Simulation summary

r2SCAN gives a Ga atom (with a share of the trapped electrons; neighbours O at 1.86, 1.93 and 1.93 Å; nearest metal Ga at 2.55 Å; 1.32 Å from the defect) at an O vacancy (charge 0; the missing O was bonded to 2 Ga and 1 Zn; nearest metals Ga at 1.3 Å, Ga at 1.5 Å, Zn at 3.1 Å, Ga at 3.9 Å and In at 3.9 Å) in amorphous InGaZnO4 of low density (5.24 g/cm³) (remark: a learned potential made the glass) a s-electron gain inside the atomic sphere vs. the same atom with no defect of 0.07.

r2SCAN predicts that an In atom (with a share of the trapped electrons; neighbours O at 2.14, 2.20 and 2.21 Å; nearest metal Zn at 2.57 Å; 1.72 Å from the defect) at an O vacancy holding one H (charge -1; as H on metal; the missing O was bonded to 1 In, 1 Ga and 2 Zn; nearest metals In at 1.7 Å, Zn at 2.1 Å, Zn at 2.2 Å, Ga at 2.6 Å and Ga at 3.5 Å) in amorphous In-Ga-Zn-O (In:Ga:Zn = 1:1:2) (remark: a learned potential made the glass; metals trap two of the electrons, and in HSE06 such forms are almost never as stable as charge +1) has a s-electron gain inside the atomic sphere vs. the same atom with no defect of 0.22.

r2SCAN predicts that an In atom (with a share of the trapped electrons; neighbours O at 2.12, 2.14, 2.21, 2.21 and 2.38 Å; nearest metal In at 2.81 Å; 4.39 Å from the defect) at interstitial H (charge -1; as a hydroxyl; nearest metals In at 2.4 Å, In at 2.5 Å, In at 2.6 Å, Zn at 2.6 Å and In at 2.9 Å) in a-In-Zn-O (cation ratio In:Zn = 2:1) (remark: a learned potential made the glass; the structure isn't a minimum in HSE06; it may ionize in a larger cell; metals trap two of the electrons, and in HSE06 such forms are almost never as stable as charge +1; includes a lasting rearrangement of the glass) has a s-electron gain inside the atomic sphere vs. the same atom with no defect of 0.05.

r2SCAN gives an In atom (with a share of the trapped electrons; neighbours O at 2.12, 2.13, 2.27 and 2.38 Å; nearest metal Ga at 2.76 Å; 1.62 Å from the defect) at an O vacancy (charge 0; the missing O was bonded to 2 In and 1 Ga; nearest metals In at 1.6 Å, Ga at 1.7 Å, In at 2.2 Å, In at 3.1 Å and Zn at 3.5 Å) in amorphous In-Ga-Zn oxide (In:Ga:Zn = 3:1:1) (remark: a learned potential made the glass) a s-electron gain inside the atomic sphere vs. the same atom with no defect of 0.08.

r2SCAN gives a Ga atom (with a share of the trapped electrons; neighbours O at 1.88, 1.98 and 2.03 Å; nearest metal Ga at 2.43 Å; 1.42 Å from the defect) at an O vacancy (charge 0; the missing O was bonded to 2 Ga and 1 Zn; nearest metals Ga at 1.4 Å, Ga at 1.7 Å, Zn at 2.3 Å, Ga at 3.1 Å and Ga at 3.1 Å) in a-Ga-Zn-O (cation ratio Ga:Zn = 2:1) (remark: a learned potential made the glass) a s-electron gain inside the atomic sphere vs. the same atom with no defect of 0.13.

r2SCAN predicts that an In atom (with a share of the trapped electrons; neighbours O at 2.15, 2.20, 2.22 and 2.28 Å; nearest metal Zn at 2.74 Å; 2.74 Å from the defect) at an O vacancy holding one H (charge -1; as H on metal; the missing O was bonded to 1 In and 3 Zn; nearest metals Zn at 1.8 Å, Zn at 2.0 Å, Zn at 2.2 Å, In at 2.7 Å and Zn at 3.0 Å) in a-In-Zn-O (cation ratio In:Zn = 1:5) (remark: a learned potential made the glass; it may ionize in a larger cell; metals trap two of the electrons, and in HSE06 such forms are almost never as stable as charge +1; includes a lasting rearrangement of the glass) has a s-electron gain inside the atomic sphere vs. the same atom with no defect of 0.12.

r2SCAN predicts that a Ga atom (with a share of the trapped electrons; neighbours O at 1.80, 1.83, 1.85 and 1.88 Å; nearest metal Ga at 2.90 Å; 2.29 Å from the defect) at an O vacancy (charge 0; the missing O was bonded to 4 Ga; nearest metals Ga at 2.0 Å, Ga at 2.1 Å, Ga at 2.3 Å, Ga at 2.3 Å and Ga at 3.1 Å) in Ga₂O₃ (amorphous) (remark: a learned potential made the glass) has a s-electron gain inside the atomic sphere vs. the same atom with no defect of 0.04.

r2SCAN predicts that an In atom (with a share of the trapped electrons; neighbours O at 2.11, 2.22, 2.27 and 2.34 Å; nearest metal Zn at 2.57 Å; 1.97 Å from the defect) at an O vacancy with one H 2.0 Å away (charge -1; as H on metal; the missing O was bonded to 3 In and 1 Zn; the metals nearest to the vacant site are Zn at 1.5 Å, In at 2.0 Å, In at 2.3 Å, In at 2.8 Å and In at 3.0 Å) in a-In-Zn-O (cation ratio In:Zn = 1:1) (remark: a learned potential made the glass; it may ionize in a larger cell; metals trap two of the electrons, and in HSE06 such forms are almost never as stable as charge +1) has a s-electron gain inside the atomic sphere vs. the same atom with no defect of 0.18.

r2SCAN gives an In atom (with a share of the trapped electrons; neighbours O at 2.05, 2.18 and 2.21 Å; nearest metal In at 2.90 Å; 2.69 Å from the defect) at an O vacancy holding one H (charge -1; as H on metal; the missing O was bonded to 1 In and 2 Zn; nearest metals Zn at 1.9 Å, Zn at 2.0 Å, In at 2.4 Å, In at 2.7 Å and Zn at 2.8 Å) in amorphous In-Ga-Zn-O (In:Ga:Zn = 5:1:6) (remark: a learned potential made the glass; metals trap two of the electrons, and in HSE06 such forms are almost never as stable as charge +1) a s-electron gain inside the atomic sphere vs. the same atom with no defect of 0.17.

r2SCAN predicts that an In atom (with a share of the trapped electrons; neighbours O at 2.17, 2.23, 2.31 and 2.34 Å; nearest metal Ga at 2.76 Å; 1.94 Å from the defect) at an O vacancy holding one H (charge -1; as H on metal; the missing O was bonded to 1 In and 2 Ga; nearest metals Ga at 1.7 Å, Ga at 1.9 Å, In at 1.9 Å, In at 3.2 Å and In at 3.3 Å) in a-In-Ga-O (cation ratio In:Ga = 2:1) (remark: a learned potential made the glass; it may ionize in a larger cell; metals trap two of the electrons, and in HSE06 such forms are almost never as stable as charge +1) has a s-electron gain inside the atomic sphere vs. the same atom with no defect of 0.19.

r2SCAN gives a Ga atom (with a share of the trapped electrons; neighbours O at 1.91, 1.92, 1.99 and 2.01 Å; nearest metal Ga at 2.80 Å; 1.83 Å from the defect) at an O vacancy holding one H (charge -1; as H on metal; the missing O was bonded to 4 Ga; nearest metals Ga at 1.4 Å, Ga at 1.8 Å, Ga at 2.3 Å, Ga at 2.5 Å and Ga at 3.3 Å) in a-In-Ga-O (cation ratio In:Ga = 1:5) (remark: a learned potential made the glass; it may ionize in a larger cell; metals trap two of the electrons, and in HSE06 such forms are almost never as stable as charge +1) a s-electron gain inside the atomic sphere vs. the same atom with no defect of 0.05.

r2SCAN gives a Ga atom (with a share of the trapped electrons; neighbours O at 1.87, 1.92 and 1.95 Å; nearest metal Ga at 2.49 Å; 3.81 Å from the defect) at interstitial H (charge -1; as a hydroxyl; nearest metals Ga at 2.4 Å, In at 2.6 Å, Ga at 2.7 Å, Ga at 2.8 Å and Ga at 3.1 Å) in a-In-Ga-O (cation ratio In:Ga = 1:2) (remark: a learned potential made the glass; metals trap two of the electrons, and in HSE06 such forms are almost never as stable as charge +1; includes a lasting rearrangement of the glass) a s-electron gain inside the atomic sphere vs. the same atom with no defect of 0.12.